Within GGA-PBEsol, the band of the O-H stretch of OH bonded to Si (one mode per cell) at the reacting site before the step Hf-O-H* + ZrCl4 → Hf-O-ZrCl3* + HCl (earlier: HfCl4 binds at O-H and loses Cl as HCl, then H2O replaces the grafted group's Cl with OH, releasing HCl (three times)) on α-cristobalite SiO2(101) with 4.9 single silanols per nm² (1.6 nm² cell) is found to have an average length of the bonds undergoing the stretching vibration of 0.975 Å.